compound	space group	system	theory	remark	result
CsBiSTe	R3m	(11-20) facet, 13.0 Å thick film	sX-LDA	-	calculated band gap 2.0 eV
ordered Mg0.5Cd0.5Te0.25S0.75	Cm	-	HSE06 hybrid DFT	doubtful: it includes the strain energy of another functional's geometry	energy of mixing from MgCdTe2 and MgCdS2 in the Cm structure 49.77 meV/atom
ordered CdSe0.75Te0.25	R3m	substitutional Br on the Se site (site 3 of 3), 1-in-12 replacement	r2SCAN+D3(BJ)	-	substitution energy 0.6 eV
TaAu5	Amm2	neutral Au monovacancy (site 3 of 5), 36-atom cell, Ta-rich growth conditions	SG4	doubtful: it includes the strain energy of another functional's geometry	formation energy 0.9 eV
Ba2PtInO6	Fm-3m	-	HSE06 hybrid DFT	-	density of states within about 0.4 eV of the Fermi level 0.526 states/eV per atom
2H-ZnS	-	substitutional Na on the Zn site, 1-in-18 replacement	vdW-DF2	doubtful	net spin moment of the cell 0.230 μB; largest spin moment on one atom 0.023 μB
PtPdSi	Pm	-	r2SCAN meta-GGA	-	density of states within about 0.4 eV of the Fermi level 0.208 states/eV per atom
Ag2Cu3NiSn2	Pm	neutral Ni monovacancy, 32-site supercell	BEEF-vdW	-	density of states within about 0.4 eV of the Fermi level 0.357 states/eV per atom
RhCo5Ni2	Pmmn	-	mBEEF	-	density of states within about 0.4 eV of the Fermi level 0.724 states/eV per atom; spin polarisation near the Fermi level -62.09 %; largest spin moment on one atom 1.995 μB
ErPtSb	F-43m	(110) facet, 4.6 Å thick film	DFT (PBEsol)	-	net magnetic moment 0.9 μB/atom
ordered Hf0.5Ti0.5N	P-3m1	(10-10) facet, 6.2 Å thick film	DFT (PBEsol)	-	surface energy 2.9 J/m2
MgZrSn	-	(001)-oriented slab, ca. 8 Å thick, in the ordered crystal's own setting	TM	-	density of states within about 0.2 eV of the Fermi level 0.782 states/eV per atom
ordered AlP0.25As0.75	Pm	neutral Al monovacancy (site 3 of 4), pure-element reservoirs, 32-atom supercell	HSE06 hybrid DFT	-	formation energy 5.0 eV
MgNi6Ga8	R-3	neutral interstitial Ni, pure-element reservoirs, 30-atom supercell	SOGGA	doubtful: it includes the strain energy of another functional's geometry	formation energy -0.5 eV
ordered Ga0.4Al0.6P0.2As0.8	Imm2	(100) facet, 8.0 Å thick film	r2SCAN+SOC	doubtful: it includes the strain energy of another functional's geometry	surface energy 0.8 J/m2
FeGe3	P-1	-	MACE-MPA-0 (machine-learned potential)	-	shear modulus (Hill average) 27.96 GPa; Young's modulus (Hill average) 74.29 GPa; Poisson's ratio (Hill average) 0.328; longitudinal speed of sound in a polycrystal 3.902 km/s; transverse speed of sound in a polycrystal 1.972 km/s; elastic Debye temperature 262.3 K
NaNpCO5	Pmn21	-	HSE06 hybrid DFT	-	calculated band gap 4.0 eV
RbCuFCl2	I4/mcm	(100) surface, 10.9 Å film	r2SCAN+D4	doubtful: the k-mesh, or the interpolation on it, may be too coarse	density of states within about 0.2 eV of the Fermi level 0.226 states/eV per atom
FePdSb4	P21/c	(010) surface, 6.4 Å film	HSE06 hybrid DFT	-	calculated band gap 0.0 eV
Ca3CuRhO6	C2/c	neutral interstitial O, 44-site supercell	r2SCAN meta-GGA	doubtful: the moment doesn't fit the electron count, so bands are partly filled on this k-mesh	calculated widest gap near the Fermi level 0.933 eV; calculated gap between filled and empty levels 0.000 eV
Sr2Sc4SO7	C2/m	-	MACE-MPA-0 (machine-learned potential)	-	transverse speed of sound in a polycrystal 3.778 km/s; elastic Debye temperature 521.9 K
Ti4Fe3Pd	P4/mmm	neutral Ti-on-Fe antisite defect (site 2 of 3), pure-element reservoirs, 32-atom supercell	OFR2	doubtful: it includes the strain energy of another functional's geometry	formation energy 0.6 eV
Sc2Cu2Bi	P4/mbm	neutral Cu monovacancy, 30-site supercell	vdW-DF-cx	-	density of states within about 0.4 eV of the Fermi level 0.626 states/eV per atom
Ca2Au6Sb	P-3m1	(10-10) facet, 5.5 Å thick film	HISS	-	calculated band gap 0.0 eV
B2S2O9	-	freestanding sheet	vdW-DF3-opt2	-	electron affinity 2.8 eV
Y3Sc2	-	(001)-oriented slab, thickness ≈ 8 Å, indexed as {11-21} in the underlying hexagonal cell, La substituted for the outermost Sc	DFT-LDA	-	calculated band gap 0.0 eV
La4Pt3Au	Pmm2	neutral La monovacancy (next to 7 Pt), pure-element reservoirs, 32-atom supercell	DFT (PBEsol)	-	formation energy 3.2 eV
Rh4ZnGe2	P4/mmm	substitutional Li on the Zn site, 1-in-4 replacement	r2SCAN+rVV10	-	density of states within about 0.4 eV of the Fermi level 0.366 states/eV per atom
Ca3Zn	Pnma	(100) facet, 7.9 Å thick film	PET-MAD-S 1.6 (machine-learned potential)	doubtful	surface energy 0.6 J/m2
BiIn3Se6	P21/m	-	HSE12	-	calculated smallest direct gap 2.080 eV
WFe5Al4	P4/mmm	-	DFT (PBEsol)	-	volume 12 Å³/atom
Ca3CrN3	Cmcm	(001) facet, 7.5 Å thick film	DFT (PBEsol)	-	largest spin moment on one atom 0.592 μB